Calculated properties

compound & space group & method & electron density of states mass [m_e] & effective density of conduction states at 300 K [per cm³] & distance to the next conduction band [eV] & hole mass [m_e] & hole density of states mass [m_e] & effective density of valence states at 300 K [per cm³] \\
\hline
Cu2CdGeSe2S2 & Fmm2 & r2SCAN & 0.11 & 8.8e+17 & 1.56 & 0.92 & 1.5 & 4.8e+19 \\